V3Pt on InP(001)
functional: r2SCAN
γ_int: 0.51 J/m2

aluminum nitride (10-10)–YZn interface
functional: r2SCAN
γ_int: 1.37 J/m2

gallium phosphide (001)–HfZn2 interface
functional: r2SCAN
γ_int: 0.22 J/m2

gallium phosphide (001)–VPt interface
functional: r2SCAN
γ_int: 0.82 J/m2

indium phosphide (110)–yttrium arsenide interface
functional: r2SCAN
γ_int: -0.40 J/m2

In on β-Ga2O3(001)
functional: r2SCAN
γ_int: 0.93 J/m2

6H-SiC(000-1)–MgRh interface
functional: r2SCAN
γ_int: 0.80 J/m2

aluminum nitride (000-1)–LaPd3 interface
functional: r2SCAN
γ_int: 1.70 J/m2

α-Ga2O3(0001)–osmium interface
functional: r2SCAN
γ_int: 2.65 J/m2

β-Ga2O3(100)–niobium carbide interface
functional: r2SCAN
γ_int: 1.30 J/m2

LaIr5 on α-Ga2O3(0001)
functional: r2SCAN
γ_int: -0.64 J/m2

c-BN(001)–MnNi3 interface
functional: r2SCAN
γ_int: 4.34 J/m2

InAlAs2(110)–Ti3Pt5 interface
functional: r2SCAN
γ_int: 0.80 J/m2

zinc sulfide (001)–Rh2Ge interface
functional: r2SCAN
γ_int: 1.22 J/m2

zinc oxide (10-10)–ZrZn interface
functional: r2SCAN
γ_int: -1.64 J/m2

InAlAs2(110)–Mo3Os interface
functional: r2SCAN
γ_int: 1.25 J/m2

O-terminated diamond(001)–Pt3Zn interface
functional: r2SCAN
γ_int: 0.07 J/m2

BePd on 6H-SiC(000-1)
functional: r2SCAN
γ_int: 1.61 J/m2

ZrRh3 on 4H-SiC(000-1)
functional: r2SCAN
γ_int: 0.66 J/m2

germanium(001)–platinum dibismuthide interface
functional: r2SCAN
γ_int: 0.61 J/m2

silicon(111)–yttrium interface
functional: r2SCAN
γ_int: -2.07 J/m2

gallium arsenide (001)–europium interface
functional: r2SCAN
γ_int: -2.81 J/m2

AlGaN2(000-1)–rhodium germanide interface
functional: r2SCAN
γ_int: 1.93 J/m2

3C-SiC(110)–nickel monosilicide interface
functional: r2SCAN
γ_int: 2.38 J/m2

SiGe(001)–Ti2Cu3 interface
functional: r2SCAN
γ_int: -0.35 J/m2

silicon(001)–AuIn2 interface
functional: r2SCAN
γ_int: 0.76 J/m2

Ni3Al on β-Ga2O3(001)
functional: r2SCAN
γ_int: 0.51 J/m2

ScCu on InAs(110)
functional: r2SCAN
γ_int: -1.16 J/m2

Ti5Si3 on diamond(111)
functional: r2SCAN
γ_int: 3.23 J/m2

β-Ga2O3(001)–ruthenium interface
functional: r2SCAN
γ_int: 2.50 J/m2

AlGaN2(0001)–Nb2AlC interface
functional: r2SCAN
γ_int: -1.43 J/m2

germanium(111)–NbAu2 interface
functional: r2SCAN
γ_int: 0.91 J/m2